| crystal | system | functional | remark | result |
|---|---|---|---|---|
| on Rh(100), the step Rh(CH$_{3}$C(O)CHC(CH$_{2}$)O)(a) → Rh(a) + CH$_{3}$C(O)CHC(CH$_{2}$)O(a) | - | optB88-vdW//rev-vdW-DF2 | this method puts whole depositions too far uphill | reaction energy relative to isolated adsorbed species, without coadsorbate interactions 0.04 eV |
| elementary step HCOOH* → HCOO* + H* on the Ru(10-15) surface precovered by 1.2 chd nm⁻² | 1.69 nm² cell, chd: 1,3-cyclohexadiene | rev-vdW-DF2 | not checked against measurements | reaction energy relative to isolated adsorbed species, without coadsorbate interactions -1.27 eV |
| H-transfer step from adsorbed CHCNH to the Pt(111) surface, CHCNH* → CCNH* + H* | - | r2SCAN+rVV10//rev-vdW-DF2 | not checked against measurements | reaction energy relative to isolated adsorbed species, without coadsorbate interactions -0.03 eV |
| the reaction RuF5* + Al* → RuF4* + AlF* on Al/Ru-terminated RuAl(110) | - | rev-vdW-DF2 | this method puts whole depositions too far uphill | reaction energy relative to isolated adsorbed species, without coadsorbate interactions -2.07 eV |
| otherwise H-covered diamond(111) | reaction SiH2(g) → SiH2* (addition to dangling bonds; one Si atom bonds to the bare site) at a bare C atom, a neighbouring C bears H, 0.88 nm² cell | RPBE//r2SCAN+rVV10 | not checked against measurements; a structure isn't fully relaxed | reaction energy relative to the separated reactants -1.86 eV |
| H-transfer step from adsorbed CH$_{3}$OH to the Ir(100) surface, CH$_{3}$OH* → CH$_{2}$OH* + H* | - | rev-vdW-DF2 | not checked against measurements | reaction energy relative to isolated adsorbed species, without coadsorbate interactions -0.49 eV |
| SiH$_{3}$CH$_{3}$* → SiH$_{2}$CH$_{3}$* + H* on Cl-precovered, Si-terminated Mo$_{3}$Si(110) (8.9 Cl/nm²) | surface cell area 1.35 nm² | RPBE//rev-vdW-DF2 | not checked against measurements; the layer rearranges into a higher form than its reference, and a lower one may exist | reaction energy relative to isolated adsorbed species, without coadsorbate interactions 1.62 eV |
| monoclinic HfO$_{2}$(001) bearing 7.6 bridging OH per nm² (hydroxylated) | reaction O-H* + O-AlMe(OiPr)* → (O)2Al(OiPr)* + CH4 (later ligand exchange; following O-H* + AlMe2(OiPr) → O-AlMe(OiPr)* + CH4; the grafted Al is bonded to two O and one OH of the surface), 1.06 nm² supercell | r2SCAN+rVV10 | not checked against measurements | reaction energy to the separated products 0.12 eV; ΔE$_{rxn}$ to the adsorbed products, prior to product desorption -0.16 eV; gaseous product desorption energy 0.28 eV |
| the reaction SiH4* → SiH3* + H* on Mo(321) precovered with 7.2 Cl per nm² | 1.11 nm² cell | RPBE//rev-vdW-DF2 | not checked against measurements; an adsorbed state may be short-lived; it may split as it lands | reaction energy relative to isolated adsorbed species, without coadsorbate interactions -1.51 eV |
| reaction Ti(N(CH3)2)2Cl2* → Ti(N(CH3)2)2Cl* + Cl* on Si/Ti-terminated Ti5Si3(0001) | - | RPBE//rev-vdW-DF2 | this method puts whole depositions too far uphill; the program warned about an electronic state | reaction energy relative to isolated adsorbed species, without coadsorbate interactions -1.27 eV |
| the reaction SiH3Cl* → SiH2Cl* + H* on Si-terminated TaSi2(10-12) precovered with 3.9 N(CH3)2 per nm² | 1.53 nm² cell | rev-vdW-DF2 | not checked against measurements; a pose with a barely broken bond is lower; an adsorbed state may be short-lived; the surface itself rearranges; the layer rearranges into a higher form than its reference, and a lower one may exist | reaction energy relative to isolated adsorbed species, without coadsorbate interactions -0.48 eV |
| reaction SiHCl$_{3}$* → SiHCl$_{2}$* + Cl* on Ru/Si-terminated CsCl-type RuSi(110) precovered with 7.2 Cl per nm² | surface cell area 0.97 nm² | rev-vdW-DF2 | not checked against measurements; the layer rearranges into a higher form than its reference, and a lower one may exist; an adsorbed state may be short-lived | reaction energy relative to isolated adsorbed species, without coadsorbate interactions 0.28 eV |
| CCCHCCF$_{2}$(ads) → CCCHCCF(ads) + F(ads) on Al/Cu-terminated θ-CuAl$_{2}$(101) | - | RPBE//rev-vdW-DF2 | not checked against measurements | reaction energy relative to isolated adsorbed species, without coadsorbate interactions -1.49 eV |
| the reaction SiH3CH3* → CH3* + SiH3* on Si-terminated C54-TiSi2(111) precovered with 3.7 N(CH3)2 per nm² | 1.36 nm² cell | rev-vdW-DF2 | not checked against measurements | reaction energy relative to isolated adsorbed species, without coadsorbate interactions 0.41 eV |
| surface PH dissociation, PH* → H* + P*, on Mo–Si-terminated tetragonal MoSi$_{2}$(110) | - | r2SCAN+rVV10//rev-vdW-DF2 | not checked against measurements | reaction energy relative to isolated adsorbed species, without coadsorbate interactions -0.68 eV |
| Si$_{4}$O$_{5}$N$_{2}$ in the amorphous state | reaction Si-O + HCl → Si-Cl + H-O of one molecule with one Si-O bond, single site chosen for a low-energy TS and product: bond length 1.64 Å, Si under attack bound to 3 O and 1 N, departing O bound to 2 Si with a bond angle of 94° | r2SCAN+rVV10 | this method missed its lab check on reaction energies; a learned potential made the glass | reaction energy ΔE referenced to the isolated molecule and the bare glass, negative if favorable -0.56 eV |
| reaction Al(CH3CH(CH2)CH3)2(Me-amd)* → Al(CH3CH(CH2)CH3)(Me-amd)* + CH3CH(CH2)CH3* on Al-terminated NiAl(100) | Me-amd: N,N'-dimethylacetamidinate | RPBE//rev-vdW-DF2 | this method puts whole depositions too far uphill | reaction energy relative to isolated adsorbed species, without coadsorbate interactions -1.10 eV |
| reaction Ni(iPr-dad)* + O* → Ni* + CH3CH(CH3)NCH(O)CHNCH(CH3)CH3* on Ni(111) | iPr-dad: 1,4-diisopropyl-1,4-diazabutadiene | RPBE//rev-vdW-DF2 | this method puts whole depositions too far uphill | reaction energy relative to isolated adsorbed species, without coadsorbate interactions 1.48 eV |
| H atom transfer from adsorbed AlHI$_{2}$ to the Al-terminated Ni$_{2}$Al$_{3}$(10-11) surface, leaving AlI$_{2}$* | - | optB88-vdW//rev-vdW-DF2 | this method puts whole depositions too far uphill | reaction energy relative to isolated adsorbed species, without coadsorbate interactions 0.19 eV |
| a-InGaZnO$_{4}$ slab with a surface OH concentration of 6.9 per nm² | reaction O-H* + Zr(NMe2)4 → O-Zr(NMe2)3* + HNMe2 (first ligand exchange), 1.16 nm² supercell | r2SCAN+rVV10 | not checked against measurements; one patch of a glass that a learned potential made | overall reaction energy ΔE (isolated reactants → isolated products) -1.86 eV; E$_{rxn}$ at the preferred site among those considered (non-interacting reactants to non-interacting products) -2.52 eV; reaction energy ΔE$_{r}$ before product desorption, referenced to the separated reactants -3.01 eV; gaseous product desorption energy 1.15 eV |
| SiI$_{3}$OH* → SiI$_{3}$* + OH* on Si-terminated Mo$_{5}$Si$_{3}$(110) | - | optB88-vdW//rev-vdW-DF2 | not checked against measurements; an adsorbed state has a lower form, perhaps behind a barrier | reaction energy relative to isolated adsorbed species, without coadsorbate interactions -1.05 eV |
| the reaction Ta(CH3O)4(NH)* + H* → Ta(CH3O)3(NH)* + CH3OH* on N-terminated ε-TaN(10-11) | - | optB88-vdW//rev-vdW-DF2 | this method puts whole depositions too far uphill | reaction energy relative to isolated adsorbed species, without coadsorbate interactions 0.69 eV |
| rutile-structured SnO$_{2}$(110) after surface fluorination to 9.3 F/nm² | ligand transfer F* + Si(CH3)4 → CH3* + SiF(CH3)3, which hands CH3 to a top Sn atom (originally bonded to 5 O and 1 F), 1.29 nm² surface cell | RPBE//r2SCAN+rVV10 | not checked against measurements; sensitive to the slab's thickness; the product has a lower form | overall reaction energy, separated reactants to separated products 0.81 eV; E$_{des}$ of the gaseous product 0.29 eV |
| amorphous Nb2O5 | reaction Nb-O + HBr → Nb-Br + H-O of one molecule with one Nb-O bond, at one 2.15 Å bond picked for a low product, with the attacked Nb bonded to 6 O, and the leaving O to 3 Nb at angles of 100° and 103° to the bond | PBE0-D3(BJ) on r2SCAN+rVV10 geometries | the same calculation in r2SCAN+rVV10 missed its lab check on reaction energies; a learned potential made the glass; other bonds change too; the search is unsure in glasses with a metal; the molecule splits at another bond first; the attacked bond doesn't fully break | reaction energy ΔE referenced to the isolated molecule and the bare glass, negative if favorable -0.87 eV |
| the reaction AlFI3* → AlFI2* + I* on Al-terminated D023-ZrAl3(110) | - | RPBE//rev-vdW-DF2 | this method puts whole depositions too far uphill | reaction energy relative to isolated adsorbed species, without coadsorbate interactions -1.05 eV |
| reaction Hf(N(CH3)2)4(NH)* → Hf(HN(CH3)2)(N(CH3)2)3N* on Hf/N-terminated HfN(100) | - | optB88-vdW//rev-vdW-DF2 | this method puts whole depositions too far uphill | reaction energy relative to isolated adsorbed species, without coadsorbate interactions 0.75 eV |
| uncovered (10-10) face of ZnO in the wurtzite structure | reaction AlMe2* → AlMe* + Me* (further dissociation; following AlMe3 → AlMe2* + Me*; the grafted Al is bonded to two O and one Zn of the surface), 1.34 nm² surface cell | RPBE//r2SCAN+rVV10 | not checked against measurements | energy of the products relative to the reactants -0.15 eV |
| α-cristobalite SiO$_{2}$(101) surface with 4.9 single silanol groups/nm² | reaction O-SiH2(NHtBu)* + O → O-SiH(NHtBu)* + OH (hydrogen abstraction by a radical; following O-H* + SiH2(NHtBu)2 → O-SiH2(NHtBu)* + tBuNH2; the grafted Si is bonded to one O of the surface), 1.63 nm² supercell | rev-vdW-DF2//r2SCAN+rVV10 | not checked against measurements | overall reaction energy ΔE (isolated reactants → isolated products) -0.77 eV; reaction energy ΔE$_{r}$ before product desorption, referenced to the separated reactants -1.03 eV; gaseous product desorption energy 0.27 eV |
| hydroxylated bixbyite In2O3(111), with 3.4 bridging OH per nm² | reaction O-H* + In(EtCp) → O-In* + EtCpH (first ligand exchange), 1.78 nm² cell | r2SCAN+rVV10 | not checked against measurements | reaction energy ΔE, separated reactants → separated products 0.27 eV; energy change from the separated reactants to the separated products, at the energetically preferred site found -0.19 eV; energy of the adsorbed products relative to the separated reactants, before desorption -0.45 eV; product desorption energy 0.72 eV |
| Ge(110):F (1 F per top Ge) | etch step (*Ge)GeF3 + HF(g) → *GeH + GeF4(g) (HF breaking the last Ge-Ge back bond; once the site has reacted with 2 F2), 1.36 nm² surface cell | RPBE//r2SCAN+rVV10 | not checked against measurements; may include the relief of strain in an etched pit; other bonds change too | overall reaction energy (isolated reactants to isolated products) -1.49 eV; reaction energy before product desorption (relative to isolated reactants) -0.92 eV; desorption energy of the gas-phase product -0.57 eV |
| AlH$_{2}$(CH$_{3}$)* → AlH$_{2}$* + CH$_{3}$* on the Al/Cu-terminated η2-CuAl(001) surface, indexed with b < c < a | - | RPBE//rev-vdW-DF2 | this method puts whole depositions too far uphill | reaction energy relative to isolated adsorbed species, without coadsorbate interactions 0.27 eV |
| Si(100)-(2×1), with one F on each dimer atom | etch step (*Si)2(*SiF)CF + F(g) → (*Si)(*SiF)CF2 + *Si• (F• breaking the C-Si back bond, from the C side; C in place of the reacting Si atom), 1.18 nm² cell | RPBE//r2SCAN+rVV10 | not checked against measurements | reaction energy from the separated reactants to the product -1.78 eV |